Calculated properties

amorphous InGaZnO4 quenched at 3 K/ps, O atom (bonded to 2 In and 1 Ga; 3.91 Å from the defect) at an O vacancy (charge +2; the missing O was bonded to 2 In, 1 Ga and 1 Zn; nearest metals In at 2.4 Å, In at 2.5 Å, Zn at 2.5 Å, Ga at 2.9 Å and Ga at 3.4 Å) / HSE06 on r2SCAN geometries (remark: such values missed their lab check; a learned potential made the glass) / quadrupole coupling C_Q of ¹⁷O: 5.89 MHz